compound  system  functional  remark  ionization potential (IP) [eV]
BiSbTe3  two-dimensional structure, two layers, turned 180°, Te over a deeper Te  r2SCAN+D3(BJ)  doubtful  4.84
zirconium disulphide  two-dimensional structure  LDA  -  6.49
Bi2Se2Te  two-dimensional structure, two layers, turned 180°, Se over Te  PBE+D3(BJ)  -  5.48
TiSe2  sheet, two layers, turned 180°, Se over Ti  PBE+D3(BJ)  -  5.92
WSe2  sheet, two layers, turned 180°, Se over Se  r2SCAN  -  5.29
PtS2  sheet, two layers, turned 180°, S over a deeper S  HSE06@PBE  doubtful  6.26
indium(II) sulfide  two-dimensional structure, two layers, turned 180°, S over S  PBE+D3(BJ)  -  6.18
molybdenum(IV) selenide  two-dimensional structure, two layers, turned 180°, Se over a hollow  PBE+D3(BJ)  -  5.06
Bi2SeTe2  two-dimensional structure, two layers, turned 180°, Te over Te  LDA  doubtful  5.75
bismuth sulphide  two-dimensional structure  r2SCAN+D4  -  6.64
tin(IV) oxide  two-dimensional structure, two layers, turned 180°, O over Sn  r2SCAN+D3(BJ)  doubtful  8.62
ordered In0.5Ga0.5Te  two-dimensional structure, two layers, parallel, Te over Ga  PBE0+D3(BJ)-ATM  doubtful  5.53
GaInSTe  two-dimensional structure, two layers, turned 180°, S over a hollow  HSE06  doubtful  5.11
BiSbSe2Te  sheet, two layers, parallel, Se over Te  r2SCAN+D3(BJ)  -  5.42
molybdenum(IV) telluride  two-dimensional structure, two layers, parallel, Te over Te  r2SCAN+rVV10  -  5.02
tungsten(IV) telluride  two-dimensional structure, two layers, turned 180°, Te over Te  HSE06  -  5.02
WSSe  two-dimensional structure, two layers, parallel, S over W  r2SCAN+rVV10  doubtful  4.56
moly disulfide  two-dimensional structure  vdW-DF-cx  -  5.95
In2SeS  sheet, two layers, turned 180°, S over In  PBEsol+D3(BJ)  doubtful  5.70
InTe  sheet, two layers, turned 180°, Te over In  PBE+D3(BJ)  -  5.05
Sb2SeTe2  two-dimensional structure, two layers, turned 180°, Te over Sb  r2SCAN+D3(BJ)  doubtful  5.40
BiSbSe3  two-dimensional structure, two layers, turned 180°, Se over Bi  LDA  doubtful  5.69
TlLuPI  two-dimensional structure, two layers, turned 180°, Tl over Lu  rev-vdW-DF2  doubtful  5.52
SnS2  sheet, two layers, turned 180°, S over Sn  LDA  -  6.90
ordered In0.5Ga0.5S  two-dimensional structure, two layers, parallel, S over a hollow  HSE06@PBE  doubtful  6.16
stannic selenide  two-dimensional structure, two layers, parallel, Se over a deeper Se  PBE+D3(BJ)  -  5.93
platinum(IV) selenide  two-dimensional structure, two layers, turned 180°, Se over Se  HSE06  -  5.85
zirconium nitride bromide  two-dimensional structure, two layers, turned 180°, Br over Br  PBE+D3(BJ)  -  6.20
BiScSe2Te  two-dimensional structure, two layers, turned 180°, Te over a deeper Se  r2SCAN  doubtful  6.53
WSeTe  two-dimensional structure, two layers, parallel, Te over Se  optB86b-vdW  doubtful  5.46
VPO3  two-dimensional structure  PBE+D3(BJ)  doubtful: a missing or small moment may come from starting with too little spin, or none  5.05
ordered GaSe0.5S0.5  two-dimensional structure  LDA  doubtful  5.91